First-principles data

[r2SCAN] Ta2Ni4Al3Ge3 [I4/mmm]: DOS within ~0.4 eV of EF = 0.292 states/eV per atom, highest Γ-point phonon frequency of the simulation cell = 328.6 cm⁻¹, mixing energy relative to TaNi2Al3 and TaNi2Ge3 in the P4/mmm structure = -32.41 meV per atom
[HLE17] CGe2Pb4Si [#121]: DOS within ~0.4 eV of EF = 0.190 states/eV per atom